{"compound": "Ca4Ga3Sn", "space_group": "Pmm2, #25", "method": "r²SCAN", "shear modulus [GPa]": 28.5, "Young's modulus of elasticity [GPa]": 69.5, "Poisson coefficient": 0.22, "crystal density [g/cm3]": 3.70, "bulk modulus B [GPa]": 40.9, "universal anisotropic index": 0.39}
{"compound": "In(IO3)2(OH)·H2O", "space_group": "P-1", "method": "r²SCAN+rVV10", "shear modulus [GPa]": 20.5, "Young's modulus of elasticity [GPa]": 50.7, "Poisson coefficient": 0.24, "crystal density [g/cm3]": 4.76, "bulk modulus B [GPa]": 25.5, "universal anisotropic index": 2.2}